Computed values

N_W point defect in suspended monolayer WSi2N4 by r2SCAN+rVV10 (remark: such values missed their lab check) -> transition level above valence band (+1/0) 0.05 eV, transition level below conduction band (+1/0) 2.19 eV, transition level relative to the vacuum level (+1/0) -5.17 eV, transition level above valence band (0/-1) 1.07 eV, transition level below conduction band (0/-1) 1.17 eV, transition level relative to the vacuum level (0/-1) -4.15 eV
h-boron nitride, Sb replacing B (SbB) by HSE06 (remark: the host's gap may be too narrow) -> transition level above valence band (+2/+1) 0.39 eV, transition level below conduction band (+2/+1) 5.12 eV, transition level above valence band (+1/0) 0.70 eV, transition level below conduction band (+1/0) 4.82 eV, transition level above valence band (0/-2) 4.94 eV, transition level below conduction band (0/-2) 0.58 eV
Rh on Mo's site in free-standing monolayer 2H-MoS2 by r2SCAN+rVV10 (remark: such values missed their lab check) -> transition level above valence band (0/-1) 1.39 eV, transition level below conduction band (0/-1) 0.38 eV, transition level relative to the vacuum level (0/-1) -4.77 eV
α-quartz silica, Pd replacing Si (PdSi), spin magnetic moments of 2 and 1 μB in charge states 0 and -1, respectively, metastable in charge state 0 by r2SCAN (remark: a lower state was found; this method missed its lab check) -> transition level above valence band (0/-1) 2.24 eV, transition level below conduction band (0/-1) 4.37 eV
monoclinic hafnium oxide (space group P21/c), Sr replacing Hf (SrHf) by r2SCAN with HSE06 band edges (remark: a charge may not be stable; the carriers may be the host's own; the host's gap may be too narrow; the carriers probably lie mostly on the host's atoms) -> transition level above valence band (+2/0) 0.19 eV, transition level below conduction band (+2/0) 5.49 eV
Si monovacancy in a free-standing MoSi2N4 monolayer by HSE06 (remark: an unsure charge correction; such values missed their lab check) -> transition level above valence band (-1/-2) 1.26 eV, transition level below conduction band (-1/-2) 1.03 eV, transition level relative to the vacuum level (-1/-2) -4.54 eV
W–S divacancy in freestanding monolayer 2H-WS2 by dielectric-dependent range-separated hybrid r2SCAN (remark: such values missed their lab check) -> transition level above valence band (+1/0) 0.23 eV, transition level below conduction band (+1/0) 2.70 eV, transition level relative to the vacuum level (+1/0) -6.20 eV, transition level above valence band (0/-1) 1.70 eV, transition level below conduction band (0/-1) 1.22 eV, transition level relative to the vacuum level (0/-1) -4.73 eV
ordered Hf0.5Zr0.5O2 (space group Cmmm), P in an interstitial position (P_i) by HSE06 (remark: a lower state may be missing; an unsure finite-size correction; the host's gap may be too narrow; this method missed its lab check) -> transition level above valence band (+5/+3) 2.80 eV, transition level below conduction band (+5/+3) 2.52 eV